compound, symmetry, system, functional, remark, result
BaYF5 (barium yttrium fluoride), "P4/mmm, No. 123", -0.75% biaxial strain parallel to (001), HISS, -, calculated energy band gap 9.73 eV
NaTlTe2, R-3m, -, revTPSS, doubtful: it includes the strain energy of another functional's geometry, formation energy per atom -0.35 eV per atom
ScAgSe2 (scandium silver selenide), "R3m, No. 160", uniaxial strain ε = +3% along [0001], GGA-PBEsol, doubtful, mean high-frequency relative permittivity 10.64; directionally averaged long-wavelength refractive index 3.262
Ag2AlBSe4, I-4, -, r2SCAN meta-GGA, -, "lowest zone-center optical phonon frequency (negative if imaginary) 25.02 1/cm; lattice thermal conductivity at 300 K, averaged over x, y and z 0.825 W m⁻¹ K⁻¹; κph ∥ c at 300 K 0.693 W m⁻¹ K⁻¹; Tr(κL)/3 at 300 K with zero isotopic mass variance 0.834 W m⁻¹ K⁻¹"